First-principles data

## YZrZn2 intermetallic (Fm-3m, cubic), (110) face, 4.8 Å thick film
HSE06 hybrid DFT results
electron work function: 2.96 eV